Crystal  Symmetry  Theory  Result
rhombohedral NiO12P3SrTi  #146  r2SCAN+U  nearest neighbours (P–O) 1.50 Å; nearest neighbours (Ti–O) 1.89 Å; nearest neighbours (Ni–O) 1.90 Å; nearest neighbours (Sr–O) 2.48 Å
rhombohedral Cl6Re  #148  r2SCAN+rVV10  nearest neighbours (Re–Cl) 2.28 Å
Sc5Rh4Ga  P4/mmm  r2SCAN meta-GGA  nearest neighbours (Sc–Rh) 2.77 Å; nearest neighbours (Sc–Ga) 2.88 Å
orthorhombic IrNiW2  #25  r2SCAN meta-GGA  nearest neighbours (W–Ni) 2.66 Å; nearest neighbours (W–Ir) 2.67 Å
Ti2V2Mo5  P1  r2SCAN meta-GGA  nearest neighbours (Mo–Mo) 2.59 Å; nearest neighbours (V–Mo) 2.60 Å; nearest neighbours (Ti–Mo) 2.62 Å
monoclinic Ni2Pd6V  #12  r2SCAN meta-GGA  nearest neighbours (V–Pd) 2.56 Å; nearest neighbours (Ni–Pd) 2.59 Å
monoclinic CoIrSb6  #12  r2SCAN meta-GGA  nearest neighbours (Co–Sb) 2.53 Å; nearest neighbours (Ir–Sb) 2.61 Å
tetragonal AgHf2Pt9  #123  r2SCAN meta-GGA  nearest neighbours (Hf–Pt) 2.76 Å; nearest neighbours (Pt–Pt) 2.81 Å; nearest neighbours (Pt–Ag) 2.82 Å
Rh2CoSb  I4/mmm  r2SCAN meta-GGA  nearest neighbours (Rh–Co) 2.70 Å; nearest neighbours (Rh–Sb) 2.70 Å
monoclinic Bi4SnSr  #12  r2SCAN+rVV10  nearest neighbours (Sn–Bi) 3.03 Å; nearest neighbours (Bi–Bi) 3.14 Å; nearest neighbours (Sr–Bi) 3.36 Å
CaAgF5  P-1  r2SCAN meta-GGA  nearest neighbours (Ag–F) 1.93 Å; nearest neighbours (Ca–F) 2.16 Å
cubic Ba2CaCrO6  #225  r2SCAN meta-GGA  nearest neighbours (Cr–O) 1.83 Å; nearest neighbours (Ca–O) 2.27 Å; nearest neighbours (Ba–O) 2.91 Å
LaPt3Ge2  P63/mmc  r2SCAN meta-GGA  nearest neighbours (Pt–Ge) 2.51 Å; nearest neighbours (Pt–Pt) 2.79 Å; nearest neighbours (La–Ge) 3.20 Å
cubic Al18Mg3Ta2  #227  r2SCAN meta-GGA  nearest neighbours (Ta–Al) 2.61 Å; nearest neighbours (Al–Al) 2.72 Å; nearest neighbours (Mg–Al) 3.13 Å; nearest neighbours (Mg–Mg) 3.19 Å
monoclinic Cl12CuRb4Sb2  #12  r2SCAN+rVV10  nearest neighbours (Cu–Cl) 2.33 Å; nearest neighbours (Sb–Cl) 2.47 Å; nearest neighbours (Rb–Cl) 3.44 Å
V6WMn2  C2/m  r2SCAN meta-GGA  nearest neighbours (V–Mn) 2.49 Å; nearest neighbours (W–Mn) 2.57 Å
V5Mn4P4  I4/m  r2SCAN meta-GGA  nearest neighbours (Mn–P) 2.27 Å; nearest neighbours (V–P) 2.41 Å
monoclinic AsCsO3  #14  r2SCAN meta-GGA  nearest neighbours (As–O) 1.64 Å; nearest neighbours (Cs–O) 3.07 Å
Cs3AgCo2Br8  P-3m1  r2SCAN+U+rVV10  nearest neighbours (Co–Br) 2.36 Å; nearest neighbours (Ag–Br) 2.83 Å; nearest neighbours (Cs–Br) 3.45 Å
tetragonal Ca2Fr3I7  #139  r2SCAN+rVV10  nearest neighbours (Ca–I) 3.05 Å; nearest neighbours (Fr–I) 3.85 Å
monoclinic Ir7Si4Y3  #12  r2SCAN meta-GGA  nearest neighbours (Ir–Si) 2.40 Å; nearest neighbours (Y–Si) 2.86 Å; nearest neighbours (Y–Ir) 2.93 Å
triclinic Br6CuSe2  #2  r2SCAN+rVV10  nearest neighbours (Se–Br) 2.33 Å; nearest neighbours (Cu–Br) 2.40 Å
rhombohedral AlGa12Zn7  #148  r2SCAN meta-GGA  nearest neighbours (Zn–Ga) 2.53 Å; nearest neighbours (Zn–Al) 2.67 Å
LiAgAl2Te4  I-4  r2SCAN+rVV10  nearest neighbours (Al–Te) 2.62 Å; nearest neighbours (Li–Te) 2.73 Å; nearest neighbours (Ag–Te) 2.79 Å
triclinic C10H10N6  #2  r2SCAN+rVV10  nearest neighbours (C–H) 1.08 Å; nearest neighbours (C–N) 1.33 Å; nearest neighbours (N–N) 1.35 Å
monoclinic C6H10N18O4  #14  r2SCAN+rVV10  nearest neighbours (H–N) 1.02 Å; nearest neighbours (O–N) 1.22 Å; nearest neighbours (C–N) 1.32 Å; nearest neighbours (N–N) 1.32 Å
monoclinic AuSb2Zn  #8  r2SCAN meta-GGA  nearest neighbours (Au–Zn) 2.60 Å; nearest neighbours (Zn–Sb) 2.62 Å; nearest neighbours (Au–Sb) 2.71 Å
rhombohedral Co3Hf2Ir  #166  r2SCAN meta-GGA  nearest neighbours (Co–Co) 2.40 Å; nearest neighbours (Co–Ir) 2.60 Å; nearest neighbours (Hf–Co) 2.83 Å
HfCo2Al5  I4/mmm  r2SCAN meta-GGA  nearest neighbours (Co–Al) 2.37 Å; nearest neighbours (Hf–Al) 2.79 Å
tetragonal AgRh3Y4  #123  r2SCAN meta-GGA  nearest neighbours (Y–Rh) 2.93 Å; nearest neighbours (Y–Ag) 3.15 Å
orthorhombic InRh2  #62  r2SCAN meta-GGA  nearest neighbours (Rh–In) 2.71 Å; nearest neighbours (Rh–Rh) 2.72 Å
Ba11P10  I4/mmm  r2SCAN+rVV10  nearest neighbours (P–P) 2.27 Å; nearest neighbours (Ba–P) 3.05 Å